Simulation summary

r2SCAN meta-GGA run on monoclinic rubidium silver strontium fluoride Rb₃Ag₂SrF₉ in C2/m finished: net magnetic moment = 0.00 μB per atom
r2SCAN+U run on triclinic barium cobalt fluoride Ba₂CoF₆ in P-1 finished: elastic constant (C44) = 32.7 GPa, elastic constant (C55) = 33.1 GPa, elastic constant (C66) = 42.5 GPa, elastic constant (C14) = 0.2 GPa, elastic constant (C15) = 0.5 GPa, elastic constant (C16) = -0.2 GPa
r2SCAN meta-GGA run on Na2Ag2US4 in C2/m finished: mean Bader basin volume (Na) = 10.3 Å³, mean Bader basin volume (Ag) = 20.4 Å³, mean Bader basin volume (U) = 19.4 Å³, mean Bader basin volume (S) = 30.2 Å³
r2SCAN meta-GGA run on tetragonal europium ruthenium boride EuRu₄B₄ in I4₁/acd finished: electrons per atom (filled shells, B 2p) = 2.3, band centre from the Fermi level (filled shells, B 2p) = -4.15 eV